{"compound": "(11-20) slab in vacuum with 5 cation layers cleaved from bulk wurtzite GaN (space group P6_3mc)", "system": "unpassivated", "method": "r2SCAN+rVV10", "remark": "not checked against measurements", "average bond length d_avg of surface N coordinated to 3 metal atoms [angstrom]": 1.87, "mean Bader charge of 3-coordinate nitrogen at the surface [e]": -1.53}